At the r2SCAN+U level, HgNiMn$_{2}$O$_{6}$(001) in C2/m shows a specific surface energy of 0.70 J/m^2. At the r2SCAN level, MgHfB$_{4}$(0001) in P6/mmm shows a specific surface energy of 1.65 J/m^2. At the r2SCAN+rVV10 level, the (121) surface of CdIn2SnP4 in I-4 shows a specific surface energy of 0.87 J/m^2. According to r2SCAN, Sr$_{3}$PbO$_{4}$(010) in Fmm2 has a specific surface energy of 0.51 J/m^2. According to r2SCAN+U, Cu$_{3}$Ta$_{7}$O$_{19}$(10-1) in P2$_{1}$/m has a specific surface energy of 1.17 J/m^2. Experiment gives TiO2 (brookite, Pbca) a mean surface energy of 1 J/m² (calorimetry). At the r2SCAN level, brookite titania(121) shows a specific surface energy of 0.98 J/m^2. At the r2SCAN+rVV10 level, ordered In$_{0.25}$Al$_{0.75}$Sb(0001) in P3m1 (remark: may be polar) shows a specific surface energy of 0.84 J/m^2. According to r2SCAN+rVV10, Mg$_{2}$CdAs$_{2}$(110) in Fdd2 has a specific surface energy of 0.72 J/m^2. At the r2SCAN level, TlTbF$_{4}$(02-21) in P3m1 shows a specific surface energy of 0.39 J/m^2. According to r2SCAN, Bi$_{3}$IrO$_{7}$(001) in Cmcm has a specific surface energy of 0.68 J/m^2. At the r2SCAN level, Y$_{2}$Be$_{2}$SiO$_{7}$(111) in P-42$_{1}$m (remark: may be polar) shows a specific surface energy of 1.64 J/m^2. At the r2SCAN+rVV10 level, Li$_{3}$TaTe$_{4}$(110) in P-43m (remark: perhaps lowered by a distortion) shows a specific surface energy of 0.30 J/m^2. At the r2SCAN level, Sc$_{8}$MgRu$_{12}$Sn$_{3}$(102) in I4/mmm shows a specific surface energy of 2.07 J/m^2. According to r2SCAN, the (11-2) surface of ZnSb2 in C2/c has a specific surface energy of 0.47 J/m^2. According to r2SCAN, ordered GeAs$_{1.5}$P$_{0.5}$(11-2) in Cm has a specific surface energy of 0.47 J/m^2. At the r2SCAN level, alpha-Zr$_{5}$Si$_{4}$(211) shows a specific surface energy of 2.03 J/m^2.